Computed values

The ligand transfer F* + SiCl2(CH3)2 → Cl* + SiFCl(CH3)2, which hands Cl to a top Al atom (originally bonded to 5 F) on (112̄0) facet of α-AlF₃ (1.39 nm² cell) was studied in rev-vdW-DF2//r2SCAN+rVV10 (remark: not checked against measurements), where its reactant adsorption energy before reaction (negative means binding) equals -0.94 eV, its energy of reaction between the separated reactants and the separated products equals -0.15 eV, its energy change from the separated reactants to the products as adsorbed, desorption not included equals -0.84 eV and its E_des(product) equals 0.69 eV.
Within HSE06-D3(BJ)//r2SCAN+rVV10, the reaction SiF4(g) → SiF3* + F* (dissociative adsorption; SiF3 goes to the Si atom and F to the C atom) at an atom of a step's edge and the lower terrace's nearest (bare Si and bare C) on otherwise hydrogen-terminated 4H-SiC(0001̄) surface with steps one bilayer high (2.62 nm² cell) (remark: not checked against measurements) is found to have a reactant adsorption energy (negative if bound) of -0.37 eV, a reaction energy from separated reactants to product of -0.86 eV and a ΔE_rxn from the separated reactants to the product, at the most favourable site found of -3.07 eV.
Within rev-vdW-DF2//r2SCAN+rVV10, the reaction AsH3(g) → AsH2* + H* (dissociative adsorption; AsH2 goes to the In atom and H to the Sb atom) at two bonded surface atoms (bare In and bare Sb) on InSb(110) surface without adsorbates (1.80 nm² cell) (remark: not checked against measurements) is found to have a reactant adsorption energy (negative if bound) of -0.43 eV, a reaction energy from separated reactants to product of -0.09 eV and a ΔE_rxn from the separated reactants to the product, at the most favourable site found of -0.35 eV.
Within HSE06-D3(BJ)//r2SCAN+rVV10 with a ωB97M-V cluster correction, the etch step (*Ge)SiCl3 + H2O(g) → *GeH + SiCl3(OH)(g) (H2O breaking the last Si-Ge back bond) on Ge(111) surface with each topmost Ge atom bonded to one H atom (1.25 nm² cell) (remark: not checked against measurements) is found to have an E_ads of the reactant (negative if bound) of -0.18 eV, a net energy change from isolated reactants to isolated products of -0.36 eV, an energy of reaction from infinitely separated reactants to surface-bound products prior to desorption of -0.74 eV and an E_des of the gaseous product of 0.38 eV.
Within r2SCAN+rVV10, the reaction O-H* + ZnMe2 → O-ZnMe* + CH4 (first ligand exchange) on hydroxylated m-HfO₂(1̄11) surface with 2.3 nm⁻² terminal and 2.3 nm⁻² bridging OH (1.31 nm² cell) (remark: not checked against measurements; includes a rearrangement of the surface; the reference surface relaxed to a lower form) is found to have an E_ads before reaction (negative = bound) of -1.38 eV.
Within HSE06-D3(BJ)//r2SCAN+rVV10 with a CCSD(T) cluster correction, the reaction Si-H* + PCl3 → Si-PCl2* + HCl (ligand exchange on a hydrogen-ended surface) on Si(100)-(2×1), with one H on each dimer atom (1.18 nm² cell) (remark: not checked against measurements) is found to have an E_ads before reaction (negative = bound) of -0.39 eV, a net energy change from isolated reactants to isolated products of -0.33 eV, a net energy change for adsorption plus surface reaction, starting from separated reactants and excluding product desorption of -0.47 eV and a ΔE_des (gaseous product) of 0.15 eV.
The reaction O-Ta(NtBu)(NEt2)2* + H2O → O-Ta(NtBu)(NEt2)(OH)* + HNEt2 (co-reactant's ligand exchange; following O-H* + Ta(NtBu)(NEt2)3 → O-Ta(NtBu)(NEt2)2* + HNEt2; the grafted Ta is bonded to one O and one OH of the surface) on La₂O₃ (0001) (hexagonal, hydroxylated, 10.0 OH/nm²) (1.20 nm² cell) was studied in RPBE//r2SCAN+rVV10 (remark: not checked against measurements), where its reactant adsorption energy (negative if bound) equals -0.21 eV, its E(separated products) − E(separated reactants) equals -1.12 eV, its reaction energy at the most stable site found, from separated reactants to separated products equals -1.46 eV, its E_rxn with the gaseous product still adsorbed, relative to the separated reactants equals -0.14 eV and its energy required to desorb the gaseous product equals -0.97 eV.
Within r2SCAN+rVV10, the etch step PF3(g) → F (on 1 In) + PF2 (on 1 P) (PF3 breaking its P-F bond) on clean InP(110) slab (1.47 nm² cell) (remark: not checked against measurements) is found to have a reactant adsorption energy before reaction (negative means binding) of -0.48 eV and a reaction energy relative to the separated reactants of -0.23 eV.
Within RPBE//r2SCAN+rVV10, the ligand transfer F* + Ga(NMe2)3 → NMe2* + GaF(NMe2)2, which hands NMe2 to a top Al atom (originally bonded to 3 O and 3 F) on fluorinated α-Al2O3(0001), with 15.3 F per nm² (1.37 nm² cell) (remark: not checked against measurements) is found to have a reactant adsorption energy before reaction (negative means binding) of 0.50 eV and an E_rxn for the most stable form of the surface found, isolated reactants to isolated products of 1.87 eV.
The reaction Ga(CH3)3(g) → Ga(CH3)2* + CH3* (dissociative adsorption; Ga(CH3)2 goes to the N atom and CH3 to the Ga atom) at two bonded surface atoms (bare Ga and bare N) on clean GaN(10-10), with one Mg atom in the nearest like top site that isn't bonded to the site (1.32 nm² cell) was studied in rev-vdW-DF2//r2SCAN+rVV10 (remark: not checked against measurements), where its reactant adsorption energy (negative if bound) equals -1.53 eV and its reaction energy from separated reactants to product equals -2.15 eV.
The etch step (*O)3SiF + Cl2(g) → (*O)2SiClF + *OCl (Cl2 breaking the Si-O back bond) on α-cristobalite SiO2(101) with 4.9 single silanols per nm² (1.63 nm² cell) was studied in RPBE//r2SCAN+rVV10 (remark: not checked against measurements), where its E_ads of the reactant (negative if bound) equals 0.08 eV, its product energy relative to the separated reactants equals 2.79 eV and its reaction energy ΔE at the best site identified (product minus isolated reactants) equals 2.57 eV.
The reaction AsH3(g) → AsH2* + H* (dissociative adsorption; AsH2 goes to the Al rest atom and H to the Al adatom) at an adatom and the nearest rest atom (bare Al and bare Al) on clean Al-adatom-reconstructed AlN(0001)-2×2 (1.00 nm² cell) was studied in RPBE//r2SCAN+rVV10 (remark: not checked against measurements), where its E_ads before reaction (negative = bound) equals -0.46 eV and its ΔE_rxn relative to the separated reactants, best site found equals -1.24 eV.
Within rev-vdW-DF2//r2SCAN+rVV10, the ligand transfer F* + SiCl2(CH3)2 → Cl* + SiFCl(CH3)2, which hands Cl to a top Sc atom (originally bonded to 6 F) on hexacoordinate site on the (100) face of ScF₃ (1.62 nm² cell) (remark: not checked against measurements) is found to have a reactant adsorption energy before reaction (negative means binding) of -0.80 eV.
Within RPBE//r2SCAN+rVV10, the etch step (*Ge)(*Si)(*SiH)GeF + HF(g) → (*Si)(*SiH)GeF2 + *GeH (HF breaking the Ge-Ge back bond) on (2×1)-reconstructed Si₀.₅Ge₀.₅(100) surface with each dimer atom terminated by one hydrogen atom (at the Ge that starts bonded to F at 1.77, Si at 2.40, Si at 2.47 and Ge at 2.44 Å, whose 2.44 Å bond breaks, 1.22 nm² cell) (remark: not checked against measurements; one random arrangement of the alloy) is found to have an E_ads of the reactant (negative if bound) of -0.21 eV and a product energy relative to the separated reactants of 0.56 eV.
Within RPBE//r2SCAN+rVV10, the reaction SiHCl3(g) → SiCl3* + H* (dissociative adsorption; SiCl3 goes to the Sn atom and H to the Ge atom) at neighbouring atoms of two dimers in one row (bare Ge and bare Sn) on unpassivated, adsorbate-free Ge(001) surface, 2×1 (2.56 nm² cell) (remark: not checked against measurements) is found to have a reactant adsorption energy (negative if bound) of 0.28 eV and a reaction energy from separated reactants to product of -0.22 eV.
Within RPBE//r2SCAN+rVV10, the etch step PF3(g) → F (on 1 Ga) + PF2 (on 1 As) (PF3 breaking its P-F bond) on clean (110) facet of GaAs (1.35 nm² cell) (remark: not checked against measurements) is found to have an E_ads of the reactant (negative if bound) of 0.15 eV and a product energy relative to the separated reactants of 0.50 eV.
Within rev-vdW-DF2//r2SCAN+rVV10, the reaction N2H4 → NHNH2* + H* (dissociative adsorption) on clean wurtzite ZnO(101̄0) surface (1.34 nm² cell) (remark: not checked against measurements) is found to have a reactant adsorption energy (negative if bound) of -1.82 eV and a reaction energy from separated reactants to product of -1.55 eV.
The reaction Ga(CH3)3(g) → Ga(CH3)2* + CH3* (dissociative adsorption; Ga(CH3)2 goes to the As atom and CH3 to the Ga atom) at two bonded surface atoms (bare Ga and bare As) on In₀.₅Ga₀.₅As(110) surface without adsorbates (1.46 nm² cell) was studied in RPBE//r2SCAN+rVV10 (remark: not checked against measurements; one random arrangement of the alloy), where its reactant adsorption energy (negative if bound) equals 0.20 eV and its reaction energy from separated reactants to product equals -0.04 eV.
The reaction Ga(CH3)3(g) → Ga(CH3)2* + CH3* (dissociative adsorption; Ga(CH3)2 goes to the N atom and CH3 to the Ga atom) at two bonded surface atoms (bare Ga and bare N) on clean Al0.5Ga0.5N(10-10) (1.27 nm² cell) was studied in RPBE//r2SCAN+rVV10 (remark: not checked against measurements; one random arrangement of the alloy), where its reactant adsorption energy (negative if bound) equals -0.47 eV and its reaction energy from separated reactants to product equals -1.29 eV.
The ligand transfer O* + SiF4 → O-SiF3* + F*, which hands F to a top Sn atom (originally bonded to 5 O) on bare (110) surface of rutile SnO₂ (1.29 nm² cell) was studied in HSE06-D3(BJ)//r2SCAN+rVV10 (remark: not checked against measurements; sensitive to the slab's thickness), where its reactant adsorption energy before reaction (negative means binding) equals -0.90 eV, its reaction energy relative to the separated reactants equals -1.84 eV and its ΔE (separated reactants → product, best site) equals -1.87 eV.
Within HSE06-D3(BJ)//r2SCAN+rVV10, the reaction NH3(g) → NH2* + H* (dissociative adsorption; NH2 goes to the In atom and H to the As atom) at two bonded surface atoms (bare In and bare As) on InAs(110) surface without adsorbates (1.57 nm² cell) (remark: not checked against measurements) is found to have a reactant adsorption energy (negative if bound) of -1.16 eV and a reaction energy from separated reactants to product of 0.58 eV.
The reaction N-Si(SiCl3)Cl2* + N2H4 → N-Si(SiCl3)Cl(NHNH2)* + HCl (co-reactant's ligand exchange; following N-H* + Si2Cl6 → N-Si(SiCl3)Cl2* + HCl; the grafted Si is bonded to one NH of the surface; SiCl3 = trichlorosilyl) on (0001) surface of β-Si₃N₄ covered by 6.0 NH₂ and 6.0 NH per nm² (1.50 nm² cell) was studied in ωB97M-V//r2SCAN+rVV10 with a CCSD(T) cluster correction (remark: not checked against measurements), where its reactant adsorption energy (negative if bound) equals -0.73 eV, its E(separated products) − E(separated reactants) equals 0.30 eV, its E_rxn with the gaseous product still adsorbed, relative to the separated reactants equals -0.57 eV and its energy required to desorb the gaseous product equals 0.87 eV.
Within r2SCAN+rVV10, the etch step (*N)(*O)2SiF + HCl(g) → (*N)(*O)SiClF + *OH (HCl breaking the Si-O back bond) on NH₂/OH/NH-terminated a-Si₂N₂O (1.7, 3.4 and 3.4 groups/nm², respectively) (at the Si that starts bonded to F at 1.59, O at 1.62, O at 1.62 and N at 1.70 Å, whose 1.62 Å bond breaks, 1.18 nm² cell) (remark: not checked against measurements; a proton is already shared or passed in the adsorbed state; one patch of a glass that a learned potential made; one site of one small amorphous model; the surface is metastable, as it has a lower form) is found to have an E_ads of the reactant (negative if bound) of -0.72 eV.